DFT results

| Crystal | Space group | Case | Theory | Result |
|---|---|---|---|---|
| BiCuOSe | P4/nmm | - | DFT (LDA) | average volume per atom 16 Å³/atom |
| N2OSiTi | Cc | at p = 4 GPa | vdW-DF-C09 | conduction-band effective mass 2.20 m_e |